Q: What does transition-state theory on ωB97M-V//r2SCAN+rVV10 give for the reaction O-H* + HfCl4 → O-HfCl3* + HCl at a full inhibitor layer of benzoic acid (bound by PhCOOH + OH* → C7H5O2* + H2O; 3.4 per nm²) on amorphous SiO$_2$ with 4.1 OH per 100 Å² of surface (1.45 nm² surface unit cell, gas-phase pressure of 10 Pa) (remark: not checked against measurements; one patch of a glass that a learned potential made; the slab has a lower form; with estimated vibrations)?
A: The log10 of the net rate per site in s⁻¹ at 150 °C, for this reaction in the absence of competing ones is -9.7, the log10 of the net rate per site in s⁻¹ at 250 °C, for this reaction in the absence of competing ones is -7.9 and the log10 of the net rate per site in s⁻¹ at 350 °C, for this reaction in the absence of competing ones is -6.8.

Q: What does transition-state theory on rev-vdW-DF2//r2SCAN+rVV10 give for the reaction C8H11O2Si* + H2 → C8H12O2Si + H* at a full inhibitor layer of trimethoxy(phenyl)silane (bound by SiPh(OMe)3 → SiC8H11O2* + CH3O*; 1.1 per nm²) on clean TiN(100) surface (1.78 nm² surface unit cell, gas-phase pressure of 10 Pa) (remark: r2SCAN+rVV10 missed its lab check on layers' densities and losses; its electronic state is in doubt; other bonds change too)?
A: The log10 of the net rate per site in s⁻¹ at 150 °C, for this reaction in the absence of competing ones is -23.2, the log10 of the net rate per site in s⁻¹ at 250 °C, for this reaction in the absence of competing ones is -18.4, the log10 of the net rate per site in s⁻¹ at 350 °C, for this reaction in the absence of competing ones is -15.2 and the log10 of the net rate per site in s⁻¹ at 450 °C, for this reaction in the absence of competing ones is -12.9.

Task: estimate the transition-state theory on rev-vdW-DF2//r2SCAN+rVV10 result for the reaction HfCp(NMe2)3 → Hf(C5H5)(NMe2)2* + NMe2* (HfCp(NMe2)3 = (cyclopentadienyl)tris(dimethylamido)hafnium) at a full inhibitor layer of (dimethylamino)dimethyl(octyl)silane (bound by SiMe2(nOct)(NMe2) → SiC12H28N* + ½ H2; 1.9 per nm²), less one molecule per cell, on bare Ru(0001) slab (1.57 nm² surface unit cell, gas-phase pressure of 10 Pa) (remark: not checked against measurements; the inhibitors move aside, over an unknown barrier; the product can fall back, so it assumes a further step that takes 1 s; the reference layer relaxed to a lower form; with estimated vibrations).
Answer: log10 of the net rate per site in s⁻¹ at 150 °C, for this reaction in the absence of competing ones -20.8, log10 of the net rate per site in s⁻¹ at 250 °C, for this reaction in the absence of competing ones -20.7 and log10 of the net rate per site in s⁻¹ at 350 °C, for this reaction in the absence of competing ones -20.7

Task: estimate the transition-state theory on r2SCAN+rVV10 result for the reaction C3H4F3S* + H* → CF3C2H4SH at a full inhibitor layer of CF3C2H4SH (bound by CF3C2H4SH + OH* → C3H4SF3* + H2O; 3.3 per nm²) on amorphous HfO$_2$ with 6.7 OH per 100 Å² of surface (1.19 nm² of surface per supercell) (remark: this method missed its lab check on layers' densities and losses; no saddle was found; one patch of a glass that a learned potential made; the loss may only thin the layer).
Answer: log10 of the net rate per site in s⁻¹ at 150 °C, for this reaction in the absence of competing ones -8.2, log10 of the net rate per site in s⁻¹ at 250 °C, for this reaction in the absence of competing ones -3.0, log10 of the net rate per site in s⁻¹ at 350 °C, for this reaction in the absence of competing ones 0.4 and log10 of the net rate per site in s⁻¹ at 450 °C, for this reaction in the absence of competing ones 2.9

Task: estimate the transition-state theory on optB88-vdW//r2SCAN+rVV10 result for the reaction Ru(EtCp)2 → C14H17Ru* + H* (by C-H scission, on the surface's metal atoms; Ru(EtCp)2 = bis(ethylcyclopentadienyl)ruthenium) at a full inhibitor layer of aniline (bound by aniline → C6H6N* + ½ H2; 3.9 per nm²) on Mo(110), with half a layer of O in threefold hollows (2×1) (1.82 nm² cell, gas at 10 Pa) (remark: not checked against measurements; assumes that the H is carried off; with estimated vibrations).
Answer: log10 of the net rate per site in s⁻¹ at 150 °C, for this reaction in the absence of competing ones -29.6, log10 of the net rate per site in s⁻¹ at 250 °C, for this reaction in the absence of competing ones -24.1 and log10 of the net rate per site in s⁻¹ at 350 °C, for this reaction in the absence of competing ones -20.4

Task: estimate the transition-state theory on optB88-vdW//r2SCAN+rVV10 result for the reaction [C2H4S2]H* + Ru(EtCp)2 → [C2H4S2]Ru(EtCp)* + EtCpH (Ru(EtCp)2 = bis(ethylcyclopentadienyl)ruthenium) at a full inhibitor layer of 1,2-ethanedithiol (bound by ethanedithiol → C2H5S2* + ½ H2; 6.1 per nm²) on bare Cu(111) (1.48 nm² cell, gas at 10 Pa) (remark: not checked against measurements; with estimated vibrations).
Answer: log10 of the net rate per site in s⁻¹ at 150 °C, for this reaction in the absence of competing ones -7.9, log10 of the net rate per site in s⁻¹ at 250 °C, for this reaction in the absence of competing ones -6.5 and log10 of the net rate per site in s⁻¹ at 350 °C, for this reaction in the absence of competing ones -5.5

Q: What does transition-state theory on optB88-vdW//r2SCAN+rVV10 give for the reaction Mo(NMe2)4 → Mo(NMe2)3* + NMe2* (Mo(NMe2)4 = tetrakis(dimethylamido)molybdenum) at a full inhibitor layer of aniline (bound by aniline → C6H6N* + ½ H2; 2.7 per nm²), less one molecule per cell, on bare W(110) slab (1.48 nm² surface unit cell, gas-phase pressure of 10 Pa) (remark: not checked against measurements; a higher saddle may lie on the way; its electronic state is in doubt; the product can fall back, so it assumes a further step that takes 1 s; with estimated vibrations)?
A: The log10 of the net rate per site in s⁻¹ at 150 °C, for this reaction in the absence of competing ones is -13.8, the log10 of the net rate per site in s⁻¹ at 250 °C, for this reaction in the absence of competing ones is -14.6 and the log10 of the net rate per site in s⁻¹ at 350 °C, for this reaction in the absence of competing ones is -15.1.

Q: What does transition-state theory on optB88-vdW//r2SCAN+rVV10 give for the reaction O-H* + MoCl5 → O-MoCl4* + HCl at a full inhibitor layer of butanethiol (bound by BuSH + OH* → C4H9S* + H2O; 5.8 per nm²) on hydroxylated hexagonal La$_2$O$_3$(0001) (10.0 OH/nm²) (1.20 nm² surface unit cell, gas-phase pressure of 10 Pa) (remark: not checked against measurements; from a constrained structure, not a true saddle; the final products' energy is unknown; the slab has a lower form; the surface has many forms, and lower ones may exist; with estimated vibrations)?
A: The log10 of the net rate per site in s⁻¹ at 250 °C, for this reaction in the absence of competing ones is -42.8, the log10 of the net rate per site in s⁻¹ at 400 °C, for this reaction in the absence of competing ones is -33.7 and the log10 of the net rate per site in s⁻¹ at 550 °C, for this reaction in the absence of competing ones is -27.8.

Q: What does transition-state theory on optB88-vdW//r2SCAN+rVV10 give for the reaction O-H* + MoO2Cl2 → O-MoO2Cl* + HCl at a full inhibitor layer of octylphosphonic acid (bound by OctPO3H2 → OctPO3H2*; 4.5 per nm²), less one molecule per cell, on amorphous Al$_2$O$_3$ with 7.2 OH per 100 Å² of surface (1.11 nm² surface unit cell, gas-phase pressure of 10 Pa) (remark: not checked against measurements; from a constrained structure, not a true saddle; one patch of a glass that a learned potential made; the reference layer relaxed to a lower form; the slab has a lower form; the top may be a constrained point on the way into the layer; with estimated vibrations)?
A: The log10 of the net rate per site in s⁻¹ at 250 °C, for this reaction in the absence of competing ones is -2.5, the log10 of the net rate per site in s⁻¹ at 400 °C, for this reaction in the absence of competing ones is -2.0 and the log10 of the net rate per site in s⁻¹ at 550 °C, for this reaction in the absence of competing ones is -1.7.

Task: estimate the transition-state theory on HSE06-D3(BJ)//r2SCAN+rVV10 result for the reaction O-H* + Hf(MeCp)2Me(OMe) → O-Hf(MeCp)2(OMe)* + CH4 (Hf(MeCp)2Me(OMe) = methoxo(methyl)bis(methylcyclopentadienyl)hafnium) on fully OH-covered 4H-SiC(0001) with one OH on each top Si site (0.98 nm² surface unit cell, gas-phase pressure of 10 Pa) (remark: r2SCAN+rVV10 missed its lab check on sticking probabilities; on the hexagonally stacked one of this polytype's two terraces; the saddle may be that of another motion).
Answer: log10 of the net rate per site in s⁻¹ at 150 °C, for this reaction in the absence of competing ones -10.4, log10 of the net rate per site in s⁻¹ at 250 °C, for this reaction in the absence of competing ones -9.3, log10 of the net rate per site in s⁻¹ at 350 °C, for this reaction in the absence of competing ones -8.5 and log10 of the net rate per site in s⁻¹ at 450 °C, for this reaction in the absence of competing ones -7.9